HSE06 hybrid DFT run on rhombohedral Ca3Mn2O8 [R-3m] finished: calculated Eg = 3.51 eV
HSE06 hybrid DFT run on ErCrO4 [I41/a] (remark: 4f levels left out) finished: calculated Eg = 2.18 eV
r2SCAN+rVV10 run on rhombohedral GaZr4Se8 [R-3m] finished: calculated Eg = 0.00 eV
HSE06 hybrid DFT run on trigonal PbFeIO6 [P312] finished: calculated Eg = 2.69 eV
HSE06 hybrid DFT run on tetragonal Ba5Au2Sb [I4/mcm] finished: calculated Eg = 0.00 eV
r2SCAN meta-GGA run on monoclinic MgNi3P2 [C2/m] finished: calculated Eg = 0.00 eV
HSE06 hybrid DFT run on YScSeS [R3m] finished: calculated Eg = 0.00 eV
GW (G₀W₀@r2SCAN) run on orthorhombic CaZnO2 [Pna2_1] finished: calculated Eg = 4.39 eV
HSE06 hybrid DFT run on tetragonal Rb3CoCl5 [I4/mcm] finished: calculated Eg = 4.67 eV
HSE06 hybrid DFT run on triclinic Na2LiIBr6 [P1] finished: calculated Eg = 2.38 eV
r2SCAN+U run on rhombohedral TlHg2UI6 [R-3] finished: calculated Eg = 0.89 eV
r2SCAN meta-GGA run on SrSbO2Cl [Cmcm] finished: calculated Eg = 3.60 eV